First-principles data

[DFT (r2SCAN)] HfO2 in space group Pca2₁ (No. 29), (001) film with εxx = εyy = -2% in the film plane, monodomain, index 1 for the long axis, index 3 for the polarization direction relative to fluorite (remark: not checked against measurements): stiffness matrix element C44 = 102 GPa, stiffness matrix element C55 = 108 GPa, stiffness matrix element C66 = 158 GPa
[transition-state theory on r2SCAN+rVV10] AlN(0001), with NH2 on three in four of the top Al atoms and NH3 on the rest, reaction N-H* + SiMe3(NMe2) → N-SiMe3* + HNMe2 (SiMe3(NMe2) = (dimethylamino)trimethylsilane), 1.00 nm² cell, gas at 10 Pa (remark: this method missed its lab check on sticking probabilities; a lower path may exist; the polar slab has an unscreened field): log10 of the net turnover frequency in s⁻¹ at 150 °C, neglecting competing reactions = -29.3, log10 of the net turnover frequency in s⁻¹ at 250 °C, neglecting competing reactions = -24.3, log10 of the net turnover frequency in s⁻¹ at 350 °C, neglecting competing reactions = -20.9, log10 of the net turnover frequency in s⁻¹ at 450 °C, neglecting competing reactions = -18.5
[HSE06 on r2SCAN geometries] SiC [P63mc, No. 186], Si-site Ti impurity at the basal 90° Shockley partial dislocation with C core, 4H polytype, Burgers vector 1/3⟨1-100⟩, line along ⟨11-20⟩, glide plane (0001), core structure: glide set, with the single-period reconstruction, one defect per 12.3 Å of line (remark: the same calculation in r2SCAN missed its lab check in Si): defect–dislocation binding energy at EF = EV + 0.51 eV, positive for attraction = 1.11 eV, defect–dislocation binding energy at EF = EV + 2.61 eV, positive for attraction = 1.50 eV
[scalar-relativistic PBE0] hydrogen–ruthenium neutral-atom pair in isolation, lowest state found, referenced to the free atoms (remark: not checked against measurements): energy relative to the separated atoms at R = 0.6 Å = 58.62 eV, energy relative to the separated atoms at R = 0.7 Å = 32.41 eV, energy relative to the separated atoms at R = 0.8 Å = 17.85 eV, energy relative to the separated atoms at R = 0.9 Å = 9.401 eV, energy relative to the separated atoms at R = 1 Å = 4.330 eV, energy relative to the separated atoms at R = 1.1 Å = 1.245 eV
[DFT (r2SCAN)] MgO [Fm-3m, No. 225], sodium dopant on a magnesium site adjacent to a missing oxygen atom, ground-state configuration in each charge state (remark: not checked against measurements): algebraically smallest eigenvalue of Pij, the elastic dipole tensor, in the +1 charge state with EF at the valence-band edge (positive if the crystal expands) = 5.4 eV, middle eigenvalue of the elastic dipole tensor, charge state +1, EF at the valence band maximum (positive for lattice expansion) = 10.0 eV, largest principal value of the elastic dipole tensor in charge state +1 with the Fermi level at the VBM (positive for lattice expansion) = 10.0 eV
[optB88-vdW on rev-vdW-DF2 geometries] bare monoclinic ZrO2(-111), ordered monolayer of the carboxylic acid C11H5F17O2 (R-COOH → RCOO* + H*, R = 1H,1H,2H,2H-perfluorodecyl, H* on a surface anion), 3.38 molecules per nm², 3 per cell (remark: this kind of calculation missed its lab check; such changes were mostly too negative): ΔΦ (vacuum level shift, no band bending) = -0.16 eV
[ωB97X-D3(BJ)] product complex of the gas-phase protolysis Rh(C2H4)2Cp + CH3OH → Rh(C2H4)2(CH3O) + CpH, spin multiplicity 1: r(H–C) for the bond made in the reaction = 1.11 Å, Mayer bond order of the new H–C bond made by the reaction = 0.91
[DFT (r2SCAN)] amorphous InGaO_x (In/Ga = 3/1), O atom (bonded to 2 In and 1 Ga; to 3 In and 1 Ga without the defect; 2.84 Å from the defect) at an O vacancy holding one H (charge -1; as H on metal; the missing O was bonded to 2 In and 1 Ga; nearest metals In at 2.0 Å, In at 2.0 Å, In at 3.4 Å, In at 3.4 Å and In at 3.5 Å) (remark: not checked against measurements; a learned potential made the glass; metals trap two of the electrons, and in HSE06 such forms are almost never as stable as charge +1; without the cell's charged background, about 0.2 eV higher per unit of positive charge; with the core hole its sign may differ): initial-state O 1s core-level shift (CLS) from the mean O binding energy in the defect-free film = -0.18 eV, defect-induced initial-state shift in the O 1s binding energy of the same atom = -0.14 eV